Simulation summary

At the r2SCAN meta-GGA level, a neutral Agᵢ center in tetragonal NaAgC₂ (sodium silver carbide) (space group No. 123) (simulation box of 32 atoms) (remark: doubtful: the moment doesn't fit the electron count, so bands are partly filled on this k-mesh) shows a total spin moment per cell of 0.536 μB and a maximum spin magnetic moment on a single atom of 0.048 μB.

According to GGA-PBEsol, a neutral Y interstitial in K2YBiS4 (space group P2/m) (32-atom cell) has a total spin moment per cell of 1 μB and a maximum spin magnetic moment on a single atom of 0.257 μB.

According to r2SCAN+rVV10, a P_O center (site 2 of 2) in rhombohedral CaNi₄O₈ (calcium nickel oxide) (space group No. 166) (x_P = 3.12%) has a total spin moment per cell of 6.988 μB and a maximum spin magnetic moment on a single atom of 1.689 μB.

According to rVV10, a neutral Hᵢ center in trigonal MoSTe (space group No. 156) (simulation box of 36 atoms) has a total spin moment per cell of 1 μB and a maximum spin magnetic moment on a single atom of 0.143 μB.

At the GGA-PBEsol level, Pb substituting for Al (site 3 of 4) in GaAlP2 (space group P3m1) (1 in 16) (remark: doubtful: the moment doesn't fit the electron count, so bands are partly filled on this k-mesh) shows a total spin moment per cell of 0.556 μB and a maximum spin magnetic moment on a single atom of 0.067 μB.

At the r2SCAN+rVV10 level, a neutral Va_K center in tetragonal KNa₂NiO₂ (potassium sodium nickel oxide) (space group No. 139) (simulation box of 30 atoms) shows a total spin moment per cell of 6 μB and a maximum spin magnetic moment on a single atom of 1.029 μB.

At the r2SCAN+rVV10 level, a Nb_Mo center (site 2 of 2) in α-nickel(II) molybdate (x_Nb = 12.5%) shows a total spin moment per cell of 15 μB and a maximum spin magnetic moment on a single atom of 1.653 μB.

According to HSE06 hybrid DFT, a Sb_Se center in cubic ordered Mg₀.₇₅Hg₀.₂₅Se (space group No. 215) (substitution level 1/16) has a total spin moment per cell of 1 μB and a maximum spin magnetic moment on a single atom of 0.304 μB.

At the r2SCAN meta-GGA level, a H_O center (site 1 of 2) in trigonal dimagnesium silicate (Mg₂SiO₄) (space group No. 164) (substitution level 1/24) shows a total spin moment per cell of 1 μB and a maximum spin magnetic moment on a single atom of 0.155 μB.

According to r2SCAN+rVV10, a Fe_Zn center in tetragonal CdZn₂O₃ (cadmium zinc oxide) (space group No. 119) (substitution level 1/10) (remark: doubtful: the moment doesn't fit the electron count, so bands are partly filled on this k-mesh) has a total spin moment per cell of 4.889 μB and a maximum spin magnetic moment on a single atom of 3.819 μB.

According to r2SCAN+rVV10, V substituting for Ge in post-perovskite MgGeO3 (space group Cmcm) (1 in 6) has a total spin moment per cell of 1 μB and a maximum spin magnetic moment on a single atom of 0.857 μB.

At the r2SCAN meta-GGA level, a neutral Va_Ru center in hexagonal RuIr₃Co₃ intermetallic (space group No. 176) (simulation box of 28 atoms) (remark: doubtful) shows a total spin moment per cell of 28.15 μB.